Computed values

[r2SCAN] reduced-density amorphous InGaZnO4 (ρ = 4.75 g cm⁻³), O atom (bonded to 2 In and 1 Ga; 2.88 Å from the defect) at interstitial H (charge -1; as H on metal; nearest metals Ga at 1.6 Å, Ga at 2.0 Å, Ga at 2.8 Å, Zn at 3.3 Å and In at 3.4 Å) (remark: not checked against measurements; a learned potential made the glass; usually not the lowest form at this charge; without the cell's charged background, about 0.2 eV higher per unit of positive charge; with the core hole its sign may differ): O 1s XPS binding energy shift (initial-state approximation) referenced to the mean of all O sites in the defect-free film = -0.24 eV, initial-state O 1s core-level shift (CLS) from the same atom's binding energy in the pristine structure = -0.18 eV
[r2SCAN] amorphous In-Ga-Zn-O (In:Ga:Zn = 2:1:2), O atom (bonded to 1 In and 3 Ga; 2.86 Å from the defect) at an O vacancy holding one H (charge +1; as H on metal; the missing O was bonded to 1 In, 1 Ga and 1 Zn; nearest metals Ga at 1.8 Å, Zn at 1.9 Å, In at 2.2 Å, In at 3.5 Å and Ga at 3.5 Å) (remark: not checked against measurements; a learned potential made the glass; without the cell's charged background, about 0.2 eV higher per unit of positive charge; with the core hole its sign may differ): O 1s XPS binding energy shift (initial-state approximation) referenced to the mean of all O sites in the defect-free film = 0.48 eV, initial-state O 1s core-level shift (CLS) from the same atom's binding energy in the pristine structure = 0.09 eV
[r2SCAN] amorphous In-Ga-Zn-O (In:Ga:Zn = 1:1:4), O atom (bonded to 1 Ga and 3 Zn; 2.81 Å from the defect) at interstitial H (charge -1; as H on metal; nearest metals Zn at 1.7 Å, Zn at 1.8 Å, Zn at 2.2 Å, Zn at 2.7 Å and Zn at 2.9 Å) (remark: not checked against measurements; a learned potential made the glass; usually not the lowest form at this charge; without the cell's charged background, about 0.2 eV higher per unit of positive charge; with the core hole its sign may differ): O 1s XPS binding energy shift (initial-state approximation) referenced to the mean of all O sites in the defect-free film = 0.48 eV, initial-state O 1s core-level shift (CLS) from the same atom's binding energy in the pristine structure = -0.17 eV
[r2SCAN] amorphous In-Ga-Zn-O (In:Ga:Zn = 1:2:1), O atom (bonded to 3 In and 1 Ga; 3.02 Å from the defect) at interstitial H (charge +1; as a hydroxyl; nearest metals Ga at 2.4 Å, Zn at 2.7 Å, In at 2.7 Å, Ga at 2.8 Å and In at 3.0 Å) (remark: not checked against measurements; a learned potential made the glass; without the cell's charged background, about 0.2 eV higher per unit of positive charge; with the core hole its sign may differ): O 1s XPS binding energy shift (initial-state approximation) referenced to the mean of all O sites in the defect-free film = -0.05 eV, initial-state O 1s core-level shift (CLS) from the same atom's binding energy in the pristine structure = 0.10 eV
[r2SCAN] amorphous indium gallium oxide with an atomic In:Ga ratio of 3:1, O atom (bonded to 2 In and 1 Ga; 3.05 Å from the defect) at an O vacancy holding two H (charge +2; as one H on metal and a hydroxyl; the missing O was bonded to 1 In and 2 Ga; nearest metals Ga at 1.7 Å, Ga at 2.2 Å, In at 2.4 Å, In at 3.2 Å and Ga at 3.4 Å) (remark: not checked against measurements; a learned potential made the glass; includes a lasting rearrangement of the glass; without the cell's charged background, about 0.2 eV higher per unit of positive charge; with the core hole its sign may differ): O 1s XPS binding energy shift (initial-state approximation) referenced to the mean of all O sites in the defect-free film = 0.27 eV, initial-state O 1s core-level shift (CLS) from the same atom's binding energy in the pristine structure = 0.17 eV
[r2SCAN] amorphous In-Ga-Zn-O (In:Ga:Zn = 4:2:3), O atom (bonded to 2 In, 1 Ga and 1 Zn; 2.42 Å from the defect) at an O vacancy holding two H (charge +2; as one H on metal and a hydroxyl; the missing O was bonded to 3 In and 1 Zn; nearest metals In at 2.0 Å, Zn at 2.1 Å, In at 2.3 Å, In at 2.7 Å and Ga at 3.1 Å) (remark: not checked against measurements; a learned potential made the glass; without the cell's charged background, about 0.2 eV higher per unit of positive charge; with the core hole its sign may differ): O 1s XPS binding energy shift (initial-state approximation) referenced to the mean of all O sites in the defect-free film = 0.03 eV, initial-state O 1s core-level shift (CLS) from the same atom's binding energy in the pristine structure = 0.45 eV
[r2SCAN] amorphous indium gallium oxide with an atomic In:Ga ratio of 1:2, O atom (bonded to 3 Ga; 3.39 Å from the defect) at interstitial H (charge -1; as H on metal; nearest metals In at 1.9 Å, In at 1.9 Å, Ga at 2.7 Å, Ga at 2.8 Å and Ga at 3.3 Å) (remark: not checked against measurements; a learned potential made the glass; usually not the lowest form at this charge; without the cell's charged background, about 0.2 eV higher per unit of positive charge; with the core hole its sign may differ): O 1s XPS binding energy shift (initial-state approximation) referenced to the mean of all O sites in the defect-free film = -0.07 eV, initial-state O 1s core-level shift (CLS) from the same atom's binding energy in the pristine structure = 0.18 eV
[r2SCAN] amorphous In-Ga-Zn-O (In:Ga:Zn = 2:1:1), O atom (bonded to 3 In and 1 Ga; to 2 In and 1 Ga without the defect; 2.76 Å from the defect) at interstitial H (charge -1; as H on metal; nearest metals In at 1.9 Å, In at 2.0 Å, Ga at 3.2 Å, Ga at 3.3 Å and In at 3.3 Å) (remark: not checked against measurements; a learned potential made the glass; usually not the lowest form at this charge; without the cell's charged background, about 0.2 eV higher per unit of positive charge; with the core hole its sign may differ): O 1s XPS binding energy shift (initial-state approximation) referenced to the mean of all O sites in the defect-free film = 0.24 eV, initial-state O 1s core-level shift (CLS) from the same atom's binding energy in the pristine structure = -0.05 eV
[r2SCAN] amorphous In-Ga-Zn-O (In:Ga:Zn = 3:1:2), O atom (bonded to 2 Ga and 1 Zn; 3.09 Å from the defect) at interstitial H (charge -1; as a hydroxyl; nearest metals In at 2.7 Å, In at 2.8 Å, In at 2.8 Å, Ga at 2.9 Å and Zn at 3.3 Å) (remark: not checked against measurements; a learned potential made the glass; it may ionize in a larger cell; metals trap two of the electrons, and in HSE06 such forms are almost never as stable as charge +1; without the cell's charged background, about 0.2 eV higher per unit of positive charge; with the core hole its sign may differ): O 1s XPS binding energy shift (initial-state approximation) referenced to the mean of all O sites in the defect-free film = -0.02 eV, initial-state O 1s core-level shift (CLS) from the same atom's binding energy in the pristine structure = -0.14 eV
[r2SCAN] amorphous In-Ga-Zn-O (In:Ga:Zn = 10:1:1), O atom (bonded to 4 In; 3.92 Å from the defect) at an O vacancy holding one H (charge -1; as H on metal; the missing O was bonded to 3 In; nearest metals In at 2.1 Å, In at 2.2 Å, In at 2.4 Å, Ga at 2.9 Å and In at 3.5 Å) (remark: not checked against measurements; a learned potential made the glass; it may ionize in a larger cell; metals trap two of the electrons, and in HSE06 such forms are almost never as stable as charge +1; includes a lasting rearrangement of the glass; without the cell's charged background, about 0.2 eV higher per unit of positive charge; with the core hole its sign may differ): O 1s XPS binding energy shift (initial-state approximation) referenced to the mean of all O sites in the defect-free film = 0.04 eV, initial-state O 1s core-level shift (CLS) from the same atom's binding energy in the pristine structure = -0.39 eV
[r2SCAN] amorphous In-Ga-Zn-O (In:Ga:Zn = 1:1:2), O atom (bonded to 1 In and 2 Zn; to 1 In and 3 Zn without the defect; 3.14 Å from the defect) at an O vacancy holding one H (charge +1; as H on metal; the missing O was bonded to 2 In and 2 Zn; nearest metals Zn at 1.8 Å, In at 2.1 Å, In at 2.3 Å, Zn at 2.5 Å and In at 3.1 Å) (remark: not checked against measurements; a learned potential made the glass; without the cell's charged background, about 0.2 eV higher per unit of positive charge; with the core hole its sign may differ): O 1s XPS binding energy shift (initial-state approximation) referenced to the mean of all O sites in the defect-free film = -0.07 eV, initial-state O 1s core-level shift (CLS) from the same atom's binding energy in the pristine structure = -0.41 eV
[r2SCAN] non-crystalline In2O3, O atom (bonded to 3 In; 2.59 Å from the defect) at interstitial H (charge -1; as H on metal; nearest metals In at 1.8 Å, In at 2.0 Å, In at 2.8 Å, In at 3.2 Å and In at 3.3 Å) (remark: not checked against measurements; a learned potential made the glass; usually not the lowest form at this charge; without the cell's charged background, about 0.2 eV higher per unit of positive charge; with the core hole its sign may differ): O 1s XPS binding energy shift (initial-state approximation) referenced to the mean of all O sites in the defect-free film = -0.53 eV, initial-state O 1s core-level shift (CLS) from the same atom's binding energy in the pristine structure = -0.48 eV
[r2SCAN] amorphous In-Ga oxide (In:Ga = 1:1), O atom (bonded to 2 In and 1 Ga; 2.37 Å from the defect) at an O vacancy holding one H (charge +1; as H on metal; the missing O was bonded to 4 In; nearest metals In at 2.2 Å, In at 2.3 Å, In at 2.4 Å, In at 2.5 Å and In at 3.7 Å) (remark: not checked against measurements; a learned potential made the glass; without the cell's charged background, about 0.2 eV higher per unit of positive charge; with the core hole its sign may differ): O 1s XPS binding energy shift (initial-state approximation) referenced to the mean of all O sites in the defect-free film = -0.28 eV, initial-state O 1s core-level shift (CLS) from the same atom's binding energy in the pristine structure = 0.10 eV
[r2SCAN] amorphous In-Ga-Zn-O (In:Ga:Zn = 1:3:2), O atom (bonded to 1 Ga and 2 Zn; 2.65 Å from the defect) at interstitial H (charge -1; as H on metal; nearest metals Ga at 1.6 Å, Ga at 2.5 Å, Zn at 2.8 Å, Zn at 2.9 Å and Zn at 3.4 Å) (remark: not checked against measurements; a learned potential made the glass; usually not the lowest form at this charge; includes a lasting rearrangement of the glass; without the cell's charged background, about 0.2 eV higher per unit of positive charge; with the core hole its sign may differ): O 1s XPS binding energy shift (initial-state approximation) referenced to the mean of all O sites in the defect-free film = -0.77 eV, initial-state O 1s core-level shift (CLS) from the same atom's binding energy in the pristine structure = -0.39 eV
[r2SCAN] amorphous indium zinc oxide with an atomic In:Zn ratio of 1:3, O atom (bonded to 2 In and 2 Zn; 2.68 Å from the defect) at interstitial H (charge -1; as H on metal; nearest metals Zn at 1.6 Å, Zn at 1.8 Å, In at 2.2 Å, Zn at 2.6 Å and Zn at 3.4 Å) (remark: not checked against measurements; a learned potential made the glass; usually not the lowest form at this charge; includes a lasting rearrangement of the glass; without the cell's charged background, about 0.2 eV higher per unit of positive charge; with the core hole its sign may differ): O 1s XPS binding energy shift (initial-state approximation) referenced to the mean of all O sites in the defect-free film = 0.20 eV, initial-state O 1s core-level shift (CLS) from the same atom's binding energy in the pristine structure = -0.03 eV
[r2SCAN] amorphous In-Ga-Zn oxide (In:Ga:Zn = 5:1:3), O atom (bonded to 3 In and 1 Zn; 3.73 Å from the defect) at interstitial H (charge -1; as a hydroxyl; nearest metals Zn at 2.6 Å, In at 2.6 Å, Zn at 3.0 Å, In at 3.0 Å and In at 3.2 Å) (remark: not checked against measurements; a learned potential made the glass; it may ionize in a larger cell; metals trap two of the electrons, and in HSE06 such forms are almost never as stable as charge +1; includes a lasting rearrangement of the glass; without the cell's charged background, about 0.2 eV higher per unit of positive charge; with the core hole its sign may differ): O 1s XPS binding energy shift (initial-state approximation) referenced to the mean of all O sites in the defect-free film = 0.19 eV, initial-state O 1s core-level shift (CLS) from the same atom's binding energy in the pristine structure = 0.30 eV